Simulation summary

| Compound | Space group | Case | Method | Frequency of the lowest Γ-point optical mode (negative values denote imaginary frequencies) [1/cm] |
|---|---|---|---|---|
| Cd5S2SeTe2 | R3m | -1.5% uniaxial strain along [0001] | GGA-PBEsol | 20.03 |